First-principles data

r2SCAN run on amorphous InGaZnO4 (cooled at 3 K/ps), O atom (bonded to 2 In, 1 Ga and 1 Zn; 2.51 Å from the defect) at an O vacancy holding two H (charge 0; as two H on metals; the missing O was bonded to 2 In, 1 Ga and 1 Zn; nearest metals Ga at 1.7 Å, Zn at 2.0 Å, In at 2.2 Å, In at 2.6 Å and Zn at 3.3 Å) (remark: not checked against measurements; a learned potential made the glass; with the core hole its sign may differ) finished: O 1s XPS binding energy shift (initial-state approximation) referenced to the mean of all O sites in the defect-free film = 0.28 eV, O 1s binding energy shift without final-state effects, relative to the same atom in the absence of the defect = 0.08 eV